First-principles data

| Compound | Space group | Functional | Result |
|---|---|---|---|
| tetragonal Cu2BeSiTe4 | I-42m | r2SCAN+rVV10 | atomic volume 24.8 Å3/atom |
| orthorhombic Zr2Mn2InGa | Cmcm | r2SCAN | ΔEf -0.36 eV/atom |
| LuNi3Si2 | P6/mmm | PBE | magnetic moment 0.00 Bohr magnetons per atom |
| K4(CO3)(O2) | P-1 | r2SCAN | mass density 2.25 g/cc; signed distance to the hull of all other phases (positive above) 28 meV per atom; E_coh 4.11 eV/atom |